First-principles data

crystal & space group & case & theory & atomic volume [Å³ per atom] \\
\hline
Zn3Cd2S2Te3 & No. 160 & at 1.5 GPa & N12 & 26.1 \\
Hg3ZnS3Se & Pm & - & HSE06 & 25.1 \\